Calculations on a Ru atom (bonded to 10 C) of intact adsorbed RuCp2 on pristine (001) facet of m-HfO2 (coverage 0.95 × 10¹⁴ cm⁻²) with HSE06 ΔSCF on r²SCAN+rVV10 geometries (remark: its lab check passed, but had no case like this; the surface is metastable, as it has a lower form; its calibration, in a metal, may not carry over; a bond of the surface opens; less sure for a transition metal in a compound) yield a core-level Ru 3d5/2 binding energy (from the vacuum level of the adsorbate-free surface, calibrated to one measured line) of 286.35 eV.
With transition-state theory on rev-vdW-DF2//r²SCAN+rVV10, we obtain for the etch step (*O)3Si(OH) + HCl(g) → (*O)3SiCl + H2O(g) (HCl replacing OH) on amorphous SiO2 surface with OSiMe3 and OH coverages of 2.1 and 2.1 nm⁻², respectively (four-coordinate Si site, Si-O = 1.60/1.61/1.62/1.65 Å in the initial state, 1.62 Å bond dissociates, 1.45 nm² periodic cell) (remark: r2SCAN+rVV10 missed its lab check on barriers; one patch of a glass that a learned potential made; one site of one small amorphous model) a log10 of the rate of crossing the barrier in s⁻¹ (from the gas at 1 Torr, per free site, 25 °C) of -16.2, a log10 of the rate of crossing the barrier in s⁻¹ (from the gas at 1 Torr, per free site, 250 °C) of -8.3, a log10 of the rate of crossing the barrier in s⁻¹ (from the gas at 1 Torr, per free site, 600 °C) of -4.0, a log10 of the rate constant of crossing the barrier in s⁻¹ (from the adsorbed state, 25 °C) of -10.4 and a log10 of the rate constant of crossing the barrier in s⁻¹ (from the adsorbed state, 250 °C) of -0.8.